Calculated properties

stannic sulfide, free-standing 2D crystal
functional: rev-vdW-DF2
hole eff. mass (directional harmonic avg.): 0.462 m_e

orthorhombic ordered Ba0.5Ca0.5TiO3 (Pmm2)
functional: r²SCAN
remark: doubtful: it includes the strain energy of another functional's geometry
formation energy per atom: -3.4 eV/atom